Compound; System; Method; Remark; Thermodynamic charge-state transition energy (0/-1) from the valence band top of In0.5Ga0.5As [eV]; Thermodynamic charge-state transition energy (-1/-2) from the valence band top of In0.5Ga0.5As [eV]
substitutional Ga on the As site near the interface of Al2O3 on In0.5Ga0.5As(110); In0.5Ga0.5As side of interface 2 (lower (110) face, against Al2O3), 9.1 Å deep, coordinated by 2 Ga + 2 In; TASK; "one site in one model; the same calculation in HSE06 missed its lab check"; 0.34; 0.60